Calculated properties

| formula | system | functional | remark | result |
|---|---|---|---|---|
| gas-phase reaction Ru(C6H6)(tmm) → Ru(C6H6) + tmm | tmm: trimethylenemethane | rev-vdW-DF2//PBE0-D3(BJ) | not checked against measurements; a species has a lower, rearranged form | enthalpy of reaction at 298 K 518.0 kJ mol⁻¹ |
| COH* dissociation into OH* and C* on Mo(321) | - | rev-vdW-DF2 | not checked against measurements | energy of reaction with all species adsorbed separately -1.76 eV |
| gaseous TaHCl2 | name: dichlorohydridotantalum | ωB97M-V//ωB97X-D3(BJ) | - | Ta 5d character of the vertically ionized orbital 93 %; root-mean-square orbital radius r_rms of the electron removed by vertical ionization 1.3 Å |
| H elimination from cyclo[CH₂CH₂CHCHCH]* to give CpH* and H* over Si-terminated TaSi₂(101̄2) | - | rev-vdW-DF2 | not checked against measurements | energy of reaction with all species adsorbed separately 0.25 eV |
| gaseous [V(NCO)4]2 | - | PBE0-D3(BJ) | a ground state's spin is unsure | permanent electric dipole moment 0.01 D; orbital energy of the HOMO -8.19 eV; calculated ε_LUMO − ε_HOMO 3.36 eV; ZPE correction to the electronic energy 288.4 kJ mol⁻¹; S°(298 K) 813 J/(mol K); harmonic wavenumber of the most intense infrared absorption 2313 1/cm |
| clean Co(0001) | C atom (in C4H4S; bonded to H and 2 C, and to Co of the surface; C-C 1.43 to 1.45 Å, C-surface Co 2.30 Å) of reacted thiophene (rearranged), coverage 1.19 per nm² | r2SCAN+rVV10 | other products may be lower | carbon–hydrogen bond length 1.09 Å; height above the topmost non-hydrogen atom of the adsorbate-free surface 2.0 Å |
| antipolar Pbca-Hf₀.₅Zr₀.₅O₂ with 6.25% of the host cations replaced by lanthanum and 1.56% of the oxygen sites left vacant to compensate | stress-free, one quasi-random Hf15Zr15La2O63 cell | r2SCAN | not checked against measurements | shortest axis of the pseudocubic unit cell 5.055 Å; pseudocubic lattice parameter b_pc, with a_pc ≤ b_pc ≤ c_pc 5.125 Å; max(a_pc, b_pc, c_pc) 5.279 Å |
| non-crystalline InGaZnO₄ formed by cooling at 270 kelvin per picosecond | In atom (bonded to 6 O at 2.11 to 2.35 Å), defect-free, quenched sample 7 | r2SCAN with semicore states | such values missed their lab check, which had only other elements; a learned potential made the glass | C_Q (e²qQ/h) of ¹¹⁵In -195 MHz |
| clean Ru(0001) | N atom (in C2H6N; bonded to 2 C, and to Ru of the surface) of reacted W(NtBu)2(NMe2)2 (split into C10H24N3W (on Ru) and C2H6N (on Ru)), coverage 0.63 per nm² | RPBE ΔSCF on r2SCAN+rVV10 geometries | not checked against measurements; other products may be lower | core-level N 1s binding-energy shift (relative to N bonded to 2 C and W in gaseous W(NtBu)2(NMe2)2, after adding the adsorbate-free surface's work function) -0.93 eV |
| interstitial C at the coincidence interface of B20 CoSi(001) with O-terminated α-quartz SiO2(0001) | most stable site, one solute atom per 1.54 nm², matched at 8:7 surface cells, rotated by 0°, SiO2 strained by 2.9% and 1.8% | r2SCAN | an idealized interface, with no sites tried inside the SiO2; the partner has distorted; may not be fully relaxed; the host has moments that may be an artifact; the interface was relaxed in a higher electronic state | distance between the carbon solute and its closest cobalt neighbor 1.83 Å; distance between the carbon solute and its closest silicon neighbor 1.84 Å; q_Bader of the C solute -1.51 e; Voronoi cell volume of the C solute 9.0 Å^3 |
| glassy SiO₂ of low density | one Cl2 molecule, at one cell's bottleneck, in a ring of 9 Si and 9 O atoms, centred 2.3 Å from the nearest atom of the undisturbed glass, closest contact Cl to O 2.68 Å | r2SCAN+rVV10 | the glass is a bond-switching model | length of the jump through the saddle point 3.6 Å; maximum displacement of any glass atom between the initial and final states of the hop 1.0 Å; hopping barrier for that one jump from its shallower minimum, using coarser settings 0.11 eV; single-hop migration barrier from the deeper site (coarser settings) 1.28 eV |
| w-indium mononitride | Ge on the In site | r2SCAN with HSE06 band edges + a hydrogenic model with r2SCAN's band mass | an unsure finite-size correction; this method missed its lab check | (+/0) charge transition level above the VBM 0.67 eV; (+/0) charge transition level below the CBM 0.01 eV |